First-principles data

Compound; Case; Theory; Remark; Result
O-covered TiN(111) (1 ML O in the sites the next N layer would occupy), 1/3 of the O carrying H; reaction O-H* + Hf(MeCp)2Me(OMe) → O-Hf(MeCp)2(OMe)* + CH4 (Hf(MeCp)2Me(OMe) = methoxo(methyl)bis(methylcyclopentadienyl)hafnium), 1.62 nm² supercell; rev-vdW-DF2//r2SCAN+rVV10; not checked against measurements; "energy change of reaction from isolated reactants to adsorbed products -1.79 eV; overall energy change of reaction from isolated reactants to isolated products -1.58 eV; desorption energy of the gaseous by-product 0.21 eV"
hydrogen-terminated silicon (110) surface with one H atom on each topmost Si; reaction Si-H* + MoOCl4 → Si-Cl* + MoHOCl3, 1.25 nm² supercell; rev-vdW-DF2//r2SCAN+rVV10; not checked against measurements; overall energy change of reaction from isolated reactants to isolated products -0.19 eV